{"formula": "CsGeSe3Y", "sg": "P2_1/m, no. 11", "xc": "r2SCAN+rVV10", "Bader volume averaged over Cs sites [Å^3]": 37.4, "Bader volume averaged over Y sites [Å^3]": 15.0, "Bader volume averaged over Ge sites [Å^3]": 19.7, "Bader volume averaged over Se sites [Å^3]": 37.7}
{"formula": "Ba2Be2HfO6", "sg": "R-3m", "xc": "r2SCAN shifted to the HSE06 gap", "energy at which direct absorption first reaches 1 per micrometre [eV]": 6.69, "calculated onset–gap separation (E_onset − E_gap) [eV]": 0.37, "energy at which direct absorption first reaches 10 per micrometre [eV]": 7.07, "α at 589 nm (direct transitions only) [per μm]": 0.00, "theoretical maximum power conversion efficiency of a 0.5 μm thick solar cell from direct absorption [%]": 0.0}
{"formula": "O5PbSiTi", "sg": "C2/c, no. 15", "xc": "r2SCAN meta-GGA", "calculated energy band gap [eV]": 2.30}
{"formula": "AgF5H", "sg": "P-1, no. 2", "xc": "r2SCAN+rVV10", "calculated energy band gap [eV]": 0.36}
{"formula": "Cs6PdSb2", "sg": "R-3m, no. 166", "xc": "r2SCAN+rVV10", "Sb 5p electron count per atom (filled states)": 4.6, "band center ε_5p − EF of occupied Sb states [eV]": -1.25}
{"formula": "Ba2NiO6Pa", "sg": "Fm-3m, no. 225", "xc": "r2SCAN meta-GGA", "average spin moment per Ni atom including induced moments [μ_B]": 0.99}
{"formula": "Ba2PdSn4Zn3", "sg": "P-4m2, no. 115", "xc": "r2SCAN meta-GGA", "reflectance trough wavelength [nm]": 740, "reflectance at the dip [%]": 48}
{"formula": "MgSc2Zr5", "sg": "Amm2, no. 38", "xc": "r2SCAN meta-GGA", "Vzz(Mg) [×10²¹ V/m²]": 0.64, "η of the EFG at Mg": 0.86, "Mg quadrupolar coupling magnitude [MHz]": 3.08, "frequency of the uppermost Mg NQR line [MHz]": 0.834}